DFT results

Compound & Space group & System & Theory & Lowest q = 0 optical phonon frequency ν_opt (minus sign if imaginary) [cm⁻¹] \\
\hline
orthorhombic SrLaAgSeTe2 & Cmcm & - & HSE06 & 41.38 \\
B19 TiPd & - & -1.2% biaxial strain in the (100) plane & LDA & 77.33 \\